Simulation summary

orthorhombic As (Cmmm) | PBE | ΔH<sub>f</sub> 0.17 eV/atom [experiment: As (yellow): formation enthalpy 14.6 kJ/mol (relative to gray arsenic)]
cubic ordered K<sub>0.25</sub>Na<sub>0.75</sub>MgF<sub>3</sub> (Im-3) | r2SCAN | calculated density 3.11 g/cm³ | E<sub>coh</sub> per atom 4.60 eV/atom